DFT results

We ran RPBE on the (001) face of C10 Mo13 in #71 (slab: large) and found that its adsorption energy of atomic hydrogen at the GGA-RPBE level is 0.24 eV, its ΔE_CO* (RPBE) is -0.66 eV and its ΔE_H* − ΔE_CO* from RPBE is 0.91 eV. We ran r²SCAN on the (100) face of Al3 V1 Zr2 in #63 and found that its E<sub>vac</sub> − E<sub>F</sub> is 4.55 eV.